At the PET-OMat-S (machine-learned potential) level, cubic SrF2 in Fm-3m (+2% biaxial strain in the (110) plane) shows a lowest optical phonon at the zone centre (negative if imaginary) of 174.6 cm⁻¹.
According to PBEsol, MnCoNi2 in Pmmm (-1.6% uniaxial strain along [100]) has a magnetic moment of 0.0 μB per atom.
According to PBEsol, ScGaN2 in P3m1 has a volume of 13 Å³ per atom.
According to r²SCAN+rVV10, C40 niobium disilicide has a density of states within about 0.2 eV of the Fermi level of 0.364 states/eV per atom.
At the r²SCAN level, In3Au2Pd in Cmmm ((100) in-plane biaxial strain of -3%) shows a density of states within about 0.4 eV of the Fermi level of 0.350 states/eV per atom and a mean in-plane stress, positive in tension of -3.724 GPa.
At the PBEsol level, LiBiO3 (lithium bismuthate) in P2_1/c (using the LiNbO3 cell parameters) shows a mean distance to the nearest neighbour of 1.920 Å and a mean distance from the Bi site to its 6 nearest neighbours of 2.105 Å.
At the PBE level, a sheet of SnS shows a mean in-plane Young's modulus of the sheet of 26.32 N/m.
According to r²SCAN, Hf6ZrC4N3 in R3m has a calculated band gap of 0.0 eV.
At the PBE+D3(BJ) level, Mo2S3Se in Pmn2_1 (biaxially strained by +3% in the (010) plane, cell otherwise fixed) shows an energy relative to the unstrained cell of 24.62 meV/atom and a mean in-plane stress, positive in tension of 7.163 GPa.
At the WC level, collapsed tetragonal calcium iron arsenide shows a formation energy of -0.6 eV per atom.
According to PET-MAD-S 1.6+D3(BJ) (machine-learned potential), Cu2Ti3TeP6O24 in R3 (-3% biaxial strain in the (0001) plane) has a volume of 12 Å³ per atom.
At the r²SCAN level, an ultrathin sheet of MoTe2 (molybdenum(IV) telluride) (εyy = +4.5%, other strain components zero, y in-plane and ⊥ shortest lattice vector) shows an ionization energy of 5.2 eV.